Computed values

We ran r2SCAN+rVV10 on monolayer WSe2 stacked on monolayer HfNBr and found that its interlayer binding energy per unit area is 15.6 meV Å⁻², its d_interlayer is 3.57 Å and its interfacial dipole is 0.0665 eV.
We ran r2SCAN+rVV10 with HSE06 band edges on the 1L-PdS2/Ag(110) interface (remark: this method failed a lab check: a barrier's change between two contacts, against spectra) and found that its barrier height ΦBn is 0.458 eV and its barrier height ΦBp is 1.78 eV.
When SiO2(100) [P4_12_12] with a SrS2(112) overlayer is calculated with r2SCAN+rVV10, the shortest nearest-neighbour distance across the interface is 2.13 Å.
We ran r2SCAN+rVV10 with HSE06 band edges on the PrPt2(110)/YF3(010) contact (remark: this method failed a lab check: a barrier's change between two metals on one substrate; 4f levels left out) and found that its barrier height ΦBn is 3.43 eV and its barrier height ΦBp is 6.89 eV.
We ran r2SCAN+rVV10 on Bi2O2Se(101) with a BeS(110) overlayer, lattice match 2 and found that its work of separation (WoS) is 0.400 J/m2, its shortest nearest-neighbour distance across the interface is 1.54 Å and its interfacial dipole is 1.23 eV.
When AlGaN (Al content 6.25%)/AlN, (0001) orientation, at the in-plane lattice constant of Al0.4375Ga0.5625N is calculated with HSE06+SOC (remark: this method failed a lab check: barrier for holes), the VBM of Al0.0625Ga0.9375N relative to AlN is 0.611 eV.
When the Zr/AlGaSb2(110) interface is calculated with r²SCAN, the interfacial energy σ is -0.527 J/m2.
We ran HSE06+SOC on InP/In0.875Ga0.125As0.5625P0.4375 on InP(001) and found that its CBM of In0.875Ga0.125As0.5625P0.4375 relative to InP is -0.254 eV, its VBM of InP relative to In0.875Ga0.125As0.5625P0.4375 is -0.322 eV, its calculated band gap Eg of InP is 1.38 eV and its calculated band gap Eg of In0.875Ga0.125As0.5625P0.4375 is 0.808 eV.
When tetragonal BaTiO3(210) with a PtSn2(111) overlayer is calculated with r2SCAN+rVV10 (remark: this method failed a lab check: work of separation), the work of separation (WoS) is 0.880 J/m2.
We ran r2SCAN+rVV10 on Im-3m Na(110) on Pmn21 TaIrTe4(001) and found that its work of separation (WoS) is 0.729 J/m2, its shortest nearest-neighbour distance across the interface is 3.10 Å and its V_CPD is -1.59 eV.
We ran r2SCAN with HSE06 band edges on the Hf2Si/Si(110) interface and found that its barrier height ΦBn is 0.359 eV and its barrier height ΦBp is 0.760 eV.
When Fm-3m Al(111) on P63/mmc WS2(0001) is calculated with r2SCAN+rVV10, the shortest nearest-neighbour distance across the interface is 3.09 Å and the interfacial dipole is -0.391 eV.
When monoclinic HfZrO4(001) [ferroelectric hafnia (100)] with a HfN(100) overlayer is calculated with r2SCAN+rVV10 (remark: this method failed a lab check: work of separation), the work of separation (WoS) is 2.24 J/m2.
We ran r2SCAN+rVV10 on Si(110) with a TiNb3O6(10-11) overlayer and found that its work of separation (WoS) is 1.98 J/m2, its shortest nearest-neighbour distance across the interface is 1.70 Å and its interfacial dipole is -1.41 eV.
We ran r2SCAN+rVV10 with HSE06 band edges on Rh(111) in contact with HfO2(001) (baddeleyite structure) and found that its barrier height ΦBn is 2.16 eV.
When Si(111) with a BaCu2S2(101) overlayer is calculated with r2SCAN+rVV10, the work of separation (WoS) is 2.15 J/m2, the shortest nearest-neighbour distance across the interface is 2.23 Å and the interfacial dipole is -0.745 eV.
When LaYO3(100) with a V2B3(010) overlayer is calculated with r2SCAN+rVV10 (remark: this method failed a lab check: work of separation), the work of separation (WoS) is 2.06 J/m2.
We ran r2SCAN+rVV10 on cubic ZnS(110) with a Ba2ZnO3(001) overlayer and found that its work of separation (WoS) is 1.02 J/m2, its shortest nearest-neighbour distance across the interface is 1.90 Å and its interfacial dipole is -2.24 eV.
When InSb(111)A with a BaAl2O4(0001) overlayer is calculated with r2SCAN+rVV10, the work of separation (WoS) is 0.916 J/m2, the shortest nearest-neighbour distance across the interface is 2.18 Å and the interfacial dipole is -2.22 eV.
We ran r2SCAN+rVV10 on SrN2O6(100) with a NiSb(10-10) overlayer and found that its shortest nearest-neighbour distance across the interface is 3.12 Å and its interfacial dipole is -0.250 eV.
When the MgGeP2(110)/KO(110) interface is calculated with r2SCAN+rVV10 with HSE06 band edges, the VBM of MgGeP2 relative to KO is 0.164 eV and the CBM of MgGeP2 relative to KO is -1.99 eV.
When BaMg2P2(10-11) with a tetragonal GeO2(100) overlayer is calculated with r2SCAN+rVV10, the work of separation (WoS) is 0.705 J/m2, the shortest nearest-neighbour distance across the interface is 1.96 Å and the interfacial dipole is 2.10 eV.
When strontium arsenate (R-3m) is calculated with r2SCAN+rVV10, the formation energy per atom is -2.58 eV/atom. As measured, Sr3(AsO4)2 (R-3m) has a formation enthalpy of -800.7 kcal/mol (single crystal, 298 K).
We ran r2SCAN+rVV10 with HSE06 band edges on F-43m AlAs(110) on Pbam PbZrO3(001) and found that its VBM of AlAs relative to PbZrO3 is 2.40 eV and its CBM of AlAs relative to PbZrO3 is 0.850 eV.